{"formula": "3R-indium monoselenide", "case": "+1.5% uniaxial strain along [11-20]", "xc": "PET-MAD-S 1.6+D3(BJ) (machine-learned potential)", "min. optical phonon freq. at Γ (imag. as negative) [cm⁻¹]": 36.26}
{"formula": "tetragonal ordered Si2.5Ge0.5C2", "sg": "I-4", "xc": "PET-OMAD-S+D3(BJ) (machine-learned potential)", "min. optical phonon freq. at Γ (imag. as negative) [cm⁻¹]": 208.1}
{"formula": "zincblende copper(I) chloride", "case": "+1% uniaxial strain along [001]", "xc": "MACE-MPA-0 (machine-learned potential)", "min. optical phonon freq. at Γ (imag. as negative) [cm⁻¹]": 141.4}
{"formula": "Sb2Te3", "sg": "R-3m", "case": "+3% biaxial strain in the (0001) plane", "xc": "PET-MAD-S 1.6+D3(BJ) (machine-learned potential)", "min. optical phonon freq. at Γ (imag. as negative) [cm⁻¹]": 50.05}
{"formula": "tetragonal ordered In0.8Al0.2As", "sg": "I-4", "xc": "SevenNet-0 (machine-learned potential)", "min. optical phonon freq. at Γ (imag. as negative) [cm⁻¹]": 61.82}
{"formula": "tetragonal zirconium oxysulfide", "case": "-3% uniaxial strain along [110], other dimensions held", "xc": "r2SCAN", "min. optical phonon freq. at Γ (imag. as negative) [cm⁻¹]": 170.6}
{"formula": "trigonal CaBe2As2", "sg": "P-3m1", "case": "+2% uniaxial strain along [0001]", "xc": "r2SCAN", "min. optical phonon freq. at Γ (imag. as negative) [cm⁻¹]": 90.93}
{"formula": "orthorhombic ZrPtSi", "sg": "Pnma", "case": "+3% biaxial strain in the (001) plane, other dimensions held", "xc": "PBEsol", "min. optical phonon freq. at Γ (imag. as negative) [cm⁻¹]": 65.34}